Simulation summary

When orthorhombic ZnRhYSi (Pnma) is calculated with DFT (r2SCAN), the mass density is 6.87 g/cm3, the energy relative to competing phases is 105 meV atom⁻¹, the crystal binding energy relative to isolated atoms is 4.74 eV/atom and the electronic DOS g(EF) is 0.43 per eV per atom. When hexagonal PaCsSe₃ (P6₃/mmc) is calculated with HSEsol, the cell volume per atom is 35.0 Å³/atom. We ran DFT (r2SCAN) on cubic CoMg (Fd3̄m) and found that its ΔHf is 0.04 eV/atom. When monoclinic Ag₂OF (P2/m) is calculated with DFT (r2SCAN), the mass density is 7.33 g/cm3, the energy relative to competing phases is 17 meV atom⁻¹, the crystal binding energy relative to isolated atoms is 3.01 eV/atom and the electronic DOS g(EF) is 0.07 per eV per atom. We ran DFT (r2SCAN) on tetragonal WLa₂O₅ (P4/nmm) and found that its cell volume per atom is 14.8 Å³/atom. When orthorhombic VGa₂O₄ (Imma) is calculated with r2SCAN+U, the bulk modulus B0 is 200 GPa. When the (011̄2) face of trigonal ordered Mg₀.₅Zn₀.₅Se (P3m1) is calculated with DFT (r2SCAN), the surface energy σ is 0.32 J m-2. We ran DFT (r2SCAN) on In3O4 (P21/c) and found that its net magnetic moment μ is 0.00 μ_B/atom. When monoclinic Sn₄InBiK₁₂O₁₈ (Cm) is calculated with r2SCAN+rVV10, the cell volume per atom is 17.4 Å³/atom. We ran r2SCAN+U on cubic ordered Hf₀.₅Ti₀.₅F₃ (Fm3̄m) and found that its cell volume per atom is 17.5 Å³/atom. We ran DFT (r2SCAN) on tetragonal MnBaSbSe₄ (P4/nbm) and found that its cell volume per atom is 31.4 Å³/atom. When monoclinic Cu₂NOF₅ (Cc) is calculated with r2SCAN+rVV10, the net magnetic moment μ is 0.00 μ_B/atom. We ran DFT (r2SCAN) on orthorhombic Cu₂RhTi₂Ge₂Si₂ (Pmmn) and found that its calculated band-gap energy is 0.00 eV. When cubic Cu₃Pd₄Ni (Im3̄m) is calculated with DFT (r2SCAN), the bulk modulus B0 is 173 GPa. We ran r2SCAN+rVV10 on the (001) face of triclinic Hg₃As₄O₁₂Br₂ (P1̄) and found that its valence band maximum below the vacuum level is 7.81 eV. Experimentally, FeO (Fm-3m) has a Curie-Weiss temperature of -570 K (fit above 198 K; probably not exactly stoichiometric, magnetic susceptibility). When FeO (I41/acd) (transition: Néel) is calculated with HSE06 fit to orders, the molecular-field Néel point (HSE06 fit to ordered spin states) is 277 K, the paramagnetic Curie temperature θp by energy-mapping analysis with HSE06 is -354 K, the width of the magnon spectrum from mapping HSE06 energies of magnetic orders onto a spin model is 55 meV and the spin-wave velocity (HSE06, total-energy mapping) is 15.0 km/s. We ran hybrid DFT (HSE06) on GaRuO4 (P21212) and found that its cell volume per atom is 10.1 Å³/atom. We ran r2SCAN+rVV10 on Zn3AlSb3 (P3) and found that its ΔHf is -0.05 eV/atom. When rhombohedral Zn₆MoNb₂ (R3̄m) is calculated with DFT (r2SCAN), the mass density is 8.66 g/cm3, the energy relative to competing phases is -2 meV atom⁻¹, the crystal binding energy relative to isolated atoms is 3.22 eV/atom and the electronic DOS g(EF) is 0.37 per eV per atom. When cubic AlFeRh₂ (Fm3̄m) is calculated with DFT (r2SCAN), the net magnetic moment μ is 1.13 μ_B/atom. When ZnMn3S4 (Pmn21) is calculated with DFT (r2SCAN), the ΔHf is -1.07 eV/atom. When triclinic MoCaSrO₅ (P1̄) is calculated with DFT (r2SCAN), the net magnetic moment μ is 0.00 μ_B/atom. We ran r2SCAN+rVV10 on Cu5SeS4 (C2/m) and found that its mass density is 5.04 g/cm3, its crystal binding energy relative to isolated atoms is 3.84 eV/atom and its electronic DOS g(EF) is 0.629 per eV per atom. We ran the learned potential PET-OMATPES, at its own relaxed structure and not DFT's on monoclinic MnCaSeO₄ (C2/c) and found that its MLIP-relaxed volume is 15.47 Å³/atom, its formation energy from a machine learning potential at its own optimized geometries is -1.875 eV/atom and its energy relative to competing phases from a machine-learning potential at its own optimized geometries is 229 meV atom⁻¹.